Simulation summary

Formula & Space group & System & Functional & Remark & Result \\
\hline
CsRbS$_{2}$ & Imm2, #44 & neutral Cs monovacancy, supercell of 32 atoms & DFT-HSE06 & - & calculated maximum bandgap in the neighbourhood of the Fermi energy 2.553 eV; net spin magnetization integrated over the cell 1 μB; maximum local spin moment 0.098 μB \\
CdO$_{8}$Sc$_{4}$Zn & F$\bar{4}$3m, #216 & neutral O monovacancy (next to 3 Sc and 1 Zn), supercell of 28 atoms & DFT (LDA) & - & calculated maximum bandgap in the neighbourhood of the Fermi energy 1.756 eV; calculated occupied-unoccupied gap 1.756 eV \\
(1 0 0)-oriented GaNi$_{4}$Ta surface & C2/m, #12 & 8.5 Å slab & DFT (LDA) & doubtful: it includes the strain energy of another functional's geometry & specific surface energy 2.2 J m-2 \\
CaPb2SnTe4 & P4/mmm & - & DFT-PBEsol & - & V/N 32 Å³/atom \\
Zr2Pd4ZnAl & P-3m1 & neutral Zr-on-Al antisite, 72-atom cell, from the pure elements & DFT-HSE06 & doubtful: it includes the strain energy of another functional's geometry & defect formation enthalpy ΔH$_{f}$ 1.4 eV \\
Ga$_{5}$In$_{3}$S$_{4}$Se$_{4}$ & Pm, #6 & - & PET-OMat-S+D3(BJ) (machine-learned potential) & - & modulus of rigidity (Hill average) 18.21 GPa; VRH-averaged elastic modulus E 45.60 GPa; Poisson's ratio ν$_{H}$ in the Hill approximation 0.252 \\
SiWZr & - & thin (001)-oriented layer, ~8 Å thick, indexed on the ordered crystal's axes, outermost Zr replaced by Ta & DFT-HSE06 & - & calculated band gap E$_{g}$ 0.0 eV \\
AgAuPdSc & I$\bar{4}$m2, #119 & - & PET-MAD-S 1.6 (machine-learned potential) & doubtful: it relaxed to a cell whose proportions differ from the given one's by over 8% & V/N 17 Å³/atom \\
CoNi$_{3}$Pt$_{3}$ & R3m, #160 & - & GAM & - & magnetic moment per atom 0.7 μB per atom \\
Zr2Pd2Ag2InAl & P-4m2 & neutral Al-on-Zr antisite (14-fold site), 32-atom cell & r²SCAN+SOC & - & average DOS within approximately ±0.4 eV of the Fermi level 0.428 states/eV per atom \\
Br$_{2}$I$_{2}$Pt & P$\bar{1}$, #2 & neutral I monovacancy (site 1 of 2), supercell of 30 atoms & DFT-r2SCAN & - & net spin magnetization integrated over the cell 1 μB; maximum local spin moment 0.255 μB \\
Mg4Sn3Ge3O16 & P3m1 & neutral Mg vacancy (site 2 of 4), 26-atom cell & PBEsol+SOC & - & calculated maximum bandgap in the neighbourhood of the Fermi energy 2.049 eV; calculated occupied-unoccupied gap 0.000 eV \\
Ge5Si11 & Cm & Pb substituting for Si (site 11 of 11), 1 in 22 & DFT (LDA) & doubtful: it includes the strain energy of another functional's geometry & ΔE$_{sub}$ 1.3 eV \\
BiLu$_{2}$O$_{2}$ & I4/mmm, #139 & - & MACE-MPA-0 (machine-learned potential) & - & bulk modulus K 77 GPa \\
GeInTe$_{3}$ & R$\bar{3}$, #148 & 2D slab, layer count 1 & rVV10 & - & electron effective mass m* 0.10 m_0 \\
W3Mo2S7Se3 & Cm & sheet, 1 layer & rVV10 & - & cleaving energy 0.5 J m-2 \\